Calculated properties

crystal	space group	case	method	remark	result
tetragonal Sc2TiPt9	P4/mmm	neutral Pt monovacancy (site 3 of 4), 24-atom cell	hybrid DFT (HSE06)	-	density of states within about 0.4 eV of the Fermi level 0.439 states/eV per atom
trigonal Pt7ZnCu	P312	-	DFT (r2SCAN)	-	volume 14.7 Å³/atom
tetragonal bismuth tungstate (Bi2WO6)	P42/mnm	neutral interstitial H, 36-atom cell, from the pure elements	DFT (r2SCAN)	-	formation energy 2.14 eV
orthorhombic ordered Si0.5Sn0.5	Pmna	-	DFT (r2SCAN)	-	lattice constant a 4.191 Å; lattice constant b 8.550 Å; lattice constant c 5.949 Å
tetragonal TiRh4Al3	P4/mmm	neutral Rh monovacancy, 32-atom cell, from the pure elements	DFT (PBEsol)	-	formation energy 1.78 eV
rhombohedral Ru2PtNiAl4(11-20) surface	R-3m	8.4 Å film	hybrid DFT (HSE06)	doubtful: it includes the strain energy of another functional's geometry	surface energy 2.05 J/m2
Ga2AlAsTe3	Cm	(010) surface, 10.2 Å film	DFT (PBEsol)	-	electron affinity 4.30 eV
Y6Ru5Ag	-	(001)-oriented film, about 7 Å thick ({110} on the underlying cubic axes), with Rh for the outermost Ru	HISS	-	computed band gap 0.00 eV